| Formula | Space group | Method | Softest optical mode frequency at q = 0 (negative if unstable) [cm^-1] |
|---|---|---|---|
| Y4Zn2Al | R-3m | PBEsol | 80.12 |
| Ge13C | Imm2 | PET-OMAD-S (machine-learned potential) | 50.03 |
| CdZn4SeTe4 | Imm2 | Stillinger-Weber (force field) | 49.32 |
| Nb2Co8NiAl | P3m1 | SevenNet-0 (machine-learned potential) | -49.24 |
| PuRh3 | Pm-3m | SG4 | 103.2 |
| Pb4O2TeSe | Amm2 | MACE-MPA-0 (machine-learned potential) | -49.17 |
| Ca8CoNi3 | Pm | PET-OMat-S (machine-learned potential) | 28.10 |
| CrMn2Ni | Fm-3m | PET-OMat-S (machine-learned potential) | 201.9 |